We ran r2SCAN+rVV10 on SnClBr (space group Pnma) and found that its theoretical largest gap near E$_F$ is 2.915 eV and its theoretical occupied-unoccupied gap is 2.915 eV. Experimentally, undoped LiTaO3 (R3c) has a band gap of 4.6 eV. We ran HSEsol on Ga substituting for Li in ferroelectric LiTaO3 (space group R3c) (1 in 8) (remark: doubtful: the moment doesn't fit the electron count, so bands are partly filled on this k-mesh) and found that its theoretical largest gap near E$_F$ is 4.947 eV, its theoretical occupied-unoccupied gap is 0.000 eV, its total spin magnetic moment of the cell is 0.750 μB and its maximum local spin moment is 0.116 μB. When a neutral Li interstitial in Ga4N3P (space group Pmn21) (32-atom cell) is calculated with r2SCAN+rVV10, the theoretical largest gap near E$_F$ is 1.730 eV and the theoretical occupied-unoccupied gap is 0.000 eV. We ran r2SCAN meta-GGA on a cobalt atom occupying an iron lattice site (Co$_{Fe}$) in NaFeS$_2$O$_8$ (space group C2/m) (substituted fraction x = 1/4) (remark: not the ground state) and found that its theoretical largest gap near E$_F$ is 0.788 eV and its theoretical occupied-unoccupied gap is 0.788 eV.